DFT results

At the PBEsol level, PbSnMo (space group Ima2) shows a vL (polycrystal) of 4.442 km s⁻¹, a polycrystalline shear wave velocity of 2.592 km s⁻¹ and a Debye temperature (elastic) of 309.1 K.